{"formula": "rhombohedral RuMoCr2", "sg": "R-3m", "xc": "AM05", "remark": "doubtful: it includes the strain energy of another functional's geometry", "formation energy from the elements [eV/atom]": 0.17}
{"formula": "triclinic Al2CdSeTe3", "sg": "P1", "xc": "MS0", "atomic volume [Å³ per atom]": 31.4}